Computed values

first intermediate in the aqueous cleavage of the Si-C bond of Si(OSiH3)3-CH3 (a cluster model of a low-k organosilicate) by NH2O⁻, 3 further explicit waters, etchant at 1 mol/L, associative path; at this point: adduct by B3LYP-D4/C-PCM => d(Si–C) for the bond to the leaving group 1.881 Å
intermediate in the aqueous cleavage of the Si-C bond of Si(OH)3-CH=CH2 (a cluster model of a low-k film, as made or after a plasma) by HF, 3 further explicit waters, etchant at 1 mol/L, associative path; at this point: adduct by B3LYP-D4/C-PCM => d(Si–C) for the bond to the leaving group 1.884 Å, Si–F bond distance (new bond) 1.776 Å, angle between the newly bound group and the leaving group at the reaction center 90 °
first transition state in the aqueous cleavage of the Si-C bond of Si(OH)3-C≡CH (a cluster model of a low-k film, as made or after a plasma) by acid hydrolysis with H3O⁺, 3 further explicit waters, etchant at 1 mol/L, associative path; at this point: Si-O forms by B3LYP-D4/C-PCM => d(Si–C) for the bond to the leaving group 1.827 Å, unsigned wavenumber of the imaginary mode 111 1/cm, forming Si–O bond distance 2.270 Å, angle of the bond being formed to the leaving-group bond 80 °
intermediate in the aqueous cleavage of the Si-C bond of SiF3-CH2SiH3 (a cluster model of SiC or SiCO) by acid hydrolysis with H3O⁺, 3 further explicit waters, etchant at 1 mol/L, associative path; at this point: adduct by B3LYP-D4/C-PCM => d(Si–C) for the bond to the leaving group 1.850 Å, Si–O bond distance (new bond) 1.974 Å, angle between the newly bound group and the leaving group at the reaction center 93 °
the transition state of the gas-phase reaction HfCpCl3 + cyclo[OSiH2OSiH2OSiH2] → Hf(OSiH2OSiH2OSiH2(cyclo[CHCHCHCHCH]))Cl3, singlet path; second reactant: a molecular model of a siloxane ring of three Si; surface modeled: silica by ωB97X-D3(BJ) => forming Si–C bond length 2.25 Å, MBO of the forming Si–C bond 0.50
the transition state of the gas-phase silylation Pt(CH3)2(cod) + Si2H6 → Pt(SiH3)(CH3)(cod) + SiH3CH3, singlet path, step 2 of 2; cod: 1,5-cyclooctadiene by ωB97X-D3(BJ) => distance between the Si and C atoms that become bonded in the reaction 2.10 Å, Mayer bond order of the Si–C bond formed in the reaction 0.75
transition state of the gas-phase reaction Hf(CH3)2Cp2 + cyclo[CH2SiH2CH2SiH2] → Hf(CH2SiH2CH2SiH2CH3)(CH3)Cp2, singlet path; second reactant: a molecular model of a carbosilane ring of two Si; surface modeled: a low-k organosilicate by ωB97X-D3(BJ) (remark: another of the model's groups binds in the highest saddle, which may lie too low) => forming Si–C bond length 2.18 Å, MBO of the forming Si–C bond 0.56
second transition state in the aqueous cleavage of the Si-C bond of Si(OH)3-CH2NH2 (a cluster model of a low-k film, as made or after a plasma) by HF2⁻, 3 further explicit waters, etchant at 1 mol/L, associative path; at this point: Si-C breaks and H transfer by B3LYP-D4/C-PCM => d(Si–C) for the bond to the leaving group 2.754 Å, unsigned wavenumber of the imaginary mode 332 1/cm
saddle point for the gas-phase Rh(CH2CHCH2)(CO)2 + SiH2Cl2 → RhCl(CO)2 + SiH2ClCH2CHCH2 ligand-exchange reaction, step 1 of 2 on the singlet surface by ωB97X-D3(BJ) => distance between the Si and C atoms that become bonded in the reaction 3.39 Å, Mayer bond order of the Si–C bond formed in the reaction 0.00
the product complex of the gas-phase reaction Hf(CH3)2Cp2 + SiH(NH2)3 → HfH(CH3)Cp2 + Si(CH3)(NH2)3, singlet; second reactant: a molecular model of a hydride on nitride; surface modeled: silicon nitride by ωB97X-D3(BJ) => distance between the Si and C atoms that become bonded in the reaction 1.86 Å, Mayer bond order of the Si–C bond formed in the reaction 1.17
gaseous Si(iBu)F2, name: difluoro(isobutyl)silicon by ωB97X-D3(BJ) => r(Si-C) (center to ligand) 1.877 Å, r(Si-F) (center to ligand) 1.607 Å, smallest angle between Si–C and Si–F bonds at the same Si atom 107 °, largest carbon–silicon–fluorine bond angle 109 °, F–Si–F interatomic angle 105 °
the transition state in the aqueous cleavage of the Si-C bond of SiF-CH2 at a corner of the cage Si4(CH2)6, whose other corners bear H (a cluster model of SiC) by acid hydrolysis with H3O⁺, 3 further explicit waters, etchant at 1 mol/L, direct path with no adduct; at this point: Si-O forms, Si-C breaks and 4 H transfers by B3LYP-D4/C-PCM => d(Si–C) for the bond to the leaving group 2.183 Å, unsigned wavenumber of the imaginary mode 114 1/cm, forming Si–O bond distance 3.147 Å, angle of the bond being formed to the leaving-group bond 157 °
second transition state in the aqueous cleavage of the Si-C bond of Si(OH)3-CH=CH2 (a cluster model of a low-k film, as made or after a plasma) by OH⁻, 3 further explicit waters, etchant at 1 mol/L, associative path; at this point: Si-C breaks and H transfer by B3LYP-D4/C-PCM => d(Si–C) for the bond to the leaving group 2.739 Å, unsigned wavenumber of the imaginary mode 277 1/cm
gaseous Si(CH2SiMe3)(OMe)3, name: trimethoxy(trimethylsilylmethyl)silane by ωB97X-D3(BJ) => r(Si-C) (center to ligand) 1.841 Å, distance from the Si centre to the nearest ligand O atom 1.636 Å, longest centre–ligand distance r_max(Si–O) 1.648 Å, smallest C-Si-O angle (at the central atom) 107 degrees, largest C-Si-O angle (at the central atom) 114 degrees, smallest O-Si-O angle (at the central atom) 105 degrees
the second transition state in the aqueous cleavage of the Si-C bond of Si(OH)3-CH3 (a cluster model of a low-k organosilicate) by NH2O⁻, 3 further explicit waters, etchant at 1 mol/L, associative path; at this point: Si-C breaks and H transfer by B3LYP-D4/C-PCM => d(Si–C) for the bond to the leaving group 2.577 Å, unsigned wavenumber of the imaginary mode 934 1/cm
ligand-exchange pathway from SiH(CH3)3 + SiH2Cl2 to SiHCl(CH3)2 + SiH2ClCH3 in the gas phase by ωB97X-D3(BJ) => distance between the Si and C atoms of the reacting bond in the first reactant 1.87 Å, MBO(Si–C) for the reacting bond in the first reactant 1.11, net charge on the Si atom in reactant 1 by Hirshfeld partitioning 0.36 e, r(Si-Cl) for the reacting bond of reactant 2 2.04 Å, Si-Cl Mayer BO (reacting bond, reactant 2) 1.18, Hirshfeld charge on Si in the second reactant 0.35 e
gaseous SiMe2(NHtBu)⁺, singlet, cation of: (tert-butylamido)dimethylsilicon by ωB97X-D3(BJ) => r(Si-C) (center to ligand) 1.829 Å, interatomic distance d(Si-N) 1.646 Å, C–Si–C interatomic angle 119 °, smallest angle between Si–C and Si–N bonds at the same Si atom 116 °, largest carbon–silicon–nitrogen bond angle 125 °
the first intermediate in the aqueous cleavage of the Si-C bond of Si(OH)F2-CH3 (a cluster model of a low-k organosilicate) by HF2⁻, 3 further explicit waters, etchant at 1 mol/L, associative path; at this point: adduct by B3LYP-D4/C-PCM => d(Si–C) for the bond to the leaving group 1.863 Å
gas-phase transition state leading from Al(CH3)3 and cyclic OSiH2OSiH2OSiH2 to Al(OSiH2OSiH2OSiH2CH3)(CH3)2, singlet path; second reactant: a molecular model of a siloxane ring of three Si; surface modeled: silica by ωB97X-D3(BJ) => forming Si–C bond length 2.14 Å, MBO of the forming Si–C bond 0.69
first TS in the Si-C bond-breaking reaction of HF2⁻(aq) with the SiCN model cluster Si(NH2)3-CH2SiH3, 3 further explicit waters, etchant at 1 mol/L, associative path; at this point: Si-F forms by B3LYP-D4/C-PCM => d(Si–C) for the bond to the leaving group 1.882 Å, unsigned wavenumber of the imaginary mode 142 1/cm, forming Si–F bond distance 2.335 Å, angle of the bond being formed to the leaving-group bond 174 °
second transition state in the aqueous cleavage of the Si-C bond of SiF3-CH3 (a cluster model of a low-k organosilicate) by NH2O⁻, 3 further explicit waters, etchant at 1 mol/L, associative path; at this point: Si-O forms and H transfer by B3LYP-D4/C-PCM => d(Si–C) for the bond to the leaving group 1.925 Å, unsigned wavenumber of the imaginary mode 290 1/cm, forming Si–O bond distance 1.823 Å, angle of the bond being formed to the leaving-group bond 95 °
gaseous SiMe3(NMe2)⁺, doublet, cation of: (dimethylamino)trimethylsilane (DMATMS) by ωB97X-D3(BJ) => r(Si-C) (center to ligand) 1.847 Å, interatomic distance d(Si-N) 1.868 Å, minimum bond angle θ(C–Si–C) 114 °, largest ∠C–Si–C 115 °, smallest angle between Si–C and Si–N bonds at the same Si atom 103 °, largest carbon–silicon–nitrogen bond angle 106 °
first transition state in the aqueous cleavage of the Si-C bond of Si(OH)3-CH2SiH3 (a cluster model of SiC or SiCO) by HF2⁻, 3 further explicit waters, etchant at 1 mol/L, associative path; at this point: Si-F forms by B3LYP-D4/C-PCM => d(Si–C) for the bond to the leaving group 1.858 Å, unsigned wavenumber of the imaginary mode 143 1/cm, forming Si–F bond distance 2.232 Å, angle of the bond being formed to the leaving-group bond 83 °
second transition state in the aqueous cleavage of the Si-C bond of Si(OH)3-CH2SiH3 (a cluster model of SiC or SiCO) by NH2O⁻, 3 further explicit waters, etchant at 1 mol/L, associative path; at this point: Si-C breaks and H transfer by B3LYP-D4/C-PCM => d(Si–C) for the bond to the leaving group 2.768 Å, unsigned wavenumber of the imaginary mode 258 1/cm
INT2 structure on the aqueous-phase pathway for Si–C scission of Si(NH2)3-CH2SiH3 (a molecular model of SiCN) by the HF2⁻ anion, 3 further explicit waters, etchant at 1 mol/L, associative path; at this point: adduct by B3LYP-D4/C-PCM => d(Si–C) for the bond to the leaving group 1.943 Å
third transition state in the aqueous cleavage of the Si-C bond of SiF3-CH3 (a cluster model of a low-k organosilicate) by water (helped by ethylenediamine), 3 further explicit waters, etchant at 1 mol/L, associative path; at this point: Si-C breaks and H transfer by B3LYP-D4/C-PCM => d(Si–C) for the bond to the leaving group 2.482 Å, unsigned wavenumber of the imaginary mode 1262 1/cm
the third transition state in the aqueous cleavage of the Si-C bond of SiF3-CH3 (a cluster model of a low-k organosilicate) by NH2O⁻, 3 further explicit waters, etchant at 1 mol/L, associative path; at this point: Si-C breaks and H transfer by B3LYP-D4/C-PCM => d(Si–C) for the bond to the leaving group 2.270 Å, unsigned wavenumber of the imaginary mode 1208 1/cm
second transition state in the aqueous cleavage of the Si-C bond of Si(OH)3-CH3 (a cluster model of a low-k organosilicate) by HF, 3 further explicit waters, etchant at 1 mol/L, associative path; at this point: Si-C breaks and 2 H transfers by B3LYP-D4/C-PCM => d(Si–C) for the bond to the leaving group 2.164 Å, unsigned wavenumber of the imaginary mode 1335 1/cm
gaseous SiCp⁺, singlet, cation of: (cyclopentadienyl)silicon by ωB97X-D3(BJ) => r(Si-C) (center to ligand) 2.139 Å